First-principles data

At the r2SCAN+D3(BJ) level, OsO4 (I-42m) (at 2 gigapascals) (remark: without LO-TO splitting) shows a top zone-centre optical mode of 1030 cm^-1.
According to r2SCAN+D3(BJ), BiSbSTeSe (Cm) (remark: without LO-TO splitting) has a top zone-centre optical mode of 235 cm^-1.